formula	space group	system	theory	remark	result
As1 Mn1 O8 Y2(100) slab	#119	thickness t = 10.6 Å	LDA	-	ionisation energy 5.97 eV
Ru3OsTe4Se4	C2/m	-	r2SCAN	-	Os–neighbour distance averaged over the 6 closest atoms 2.573 Å; Ru–neighbour distance averaged over the 6 closest atoms 2.563 Å
Al3 Co2 Cu1(110) slab	#123	thickness t = 10.0 Å	PBEsol	-	WF 4.84 eV
Ca3 N8 Ta3 W1	#166	oxygen-on-nitrogen substitution (6-fold site), 1 out of 16	r2SCAN	-	N(E) within ~0.4 eV of EF 0.394 states/eV per atom
TeP2O6F2	P-3	-	HSE06+D3	-	cell length a 5.213 Å; D_calc 3.350 g/cm³; average nearest-neighbor distance 1.574 Å; average distance between each F atom and its closest neighbour 1.540 Å
In2 Rh1	#123	cobalt-on-rhodium substitution, 1 out of 8	r2SCAN	-	N(E) within ~0.4 eV of EF 0.481 states/eV per atom
La1 Pd6 Te2	#107	-	PET-MAD-S 1.6 (machine-learned potential)	-	second-order elastic constant C44 18.64 GPa; Poisson's ratio νH in the Hill approximation 0.389; polycrystalline longitudinal sound velocity 3.491 km s⁻¹; S-wave velocity of the polycrystalline material 1.486 km s⁻¹; elastic Debye temperature θD 182.8 K
Ag1 As3 Sn2(010) slab	#9	thickness t = 19.2 Å	HSE06	doubtful: it includes the strain energy of another functional's geometry	surface energy σ 0.50 J/m^2
B2 Ga3 N1 P4	#160	-	r2SCAN	-	average volume per atom 14.9 A^3/atom
Hg1 Mg1 Te2	#122	-	r2SCAN	-	cell length a 6.502 Å; lattice constant c 13.10 Å
Cd1 S2 Te1 Zn2	#44	bromine-on-tellurium substitution, 1 out of 5	LDA	doubtful: it includes the strain energy of another functional's geometry	ΔE_sub -0.38 eV
C4 Hf1 Sc2 Ta1	#10	neutral scandium on the hafnium site, 32-atom simulation cell	r2SCAN	-	average nearest-neighbor outward relaxation at the defect site 0.030 Å; largest displacement magnitude among host-lattice atoms 0.038 Å
Mg2RuH6	Fm-3m	(111) surface, 11.4 Å film	HSE06	-	surface energy σ 0.49 J/m^2
Al1 Ga1 Se3	-	germanium-on-gallium substitution in a sheet, 1 out of 6	BEEF-vdW	-	net spin magnetic moment per cell 1 Bohr magnetons; largest on-site spin moment 0.190 Bohr magnetons
Al3 Ga1 Sb4	#38	neutral antimony self-interstitial, 32-atom cell, μi = μi(pure element)	HSE06	doubtful: it includes the strain energy of another functional's geometry	E_form 3.13 eV
Nb4 Si3 W1(101) slab	#140	thickness t = 6.7 Å	HSE06	-	WF 4.01 eV
Ca1 Ge1 Mg1	#129	arsenic-on-germanium substitution, 1 out of 8	HSE06	doubtful: it includes the strain energy of another functional's geometry	ΔE_sub -0.61 eV
Ca1 Ge2 Pd1 Pt1	#119	-	HSE12s+SOC	-	calculated bandgap 0.00 eV
Hg4 O8 S1 Te1	#3	-	MACE-MPA-0+D3(BJ) (machine-learned potential)	-	average volume per atom 18.8 A^3/atom
Li4 S1 Se5 Si2	#8	-	r2SCAN	-	average volume per atom 22.5 A^3/atom
HfRuPtSi2	I-4m2	(100) surface, 5.9 Å film	r²SCAN+rVV10+SOC	doubtful: it includes the strain energy of another functional's geometry	surface energy σ 2.49 J/m^2
Cs2 I6 Th1	-	(111)-oriented film, ~14 Å thick, indexed on the ordered crystal's axes, outermost I replaced by Br	PBEsol	-	calculated bandgap 3.33 eV
Hf1 S6 Sn2	#162	2D slab, layer count 3	rVV10	doubtful: the cells may differ in a second way, such as a distortion that only some of them made, so their differences needn't come from the stated change	conduction band minimum below the vacuum level 6.07 eV
CrRh8	I4/mmm	-	PBEsol	-	formation enthalpy -0.07 eV atom⁻¹